aqueous [Ga(C2O4)3]³⁻, octahedral, singlet, ligand bound by 6 carboxyl O; ligand, in any protonation state: oxalate
functional: B3LYP-D4/C-PCM with 12 explicit outer waters
mean bond length from Ga to the ligand's carboxyl O: 1.989 Å
number of hydrogen bonds donated to the outer waters: 0.00
number of hydrogen bonds accepted from the outer waters: 11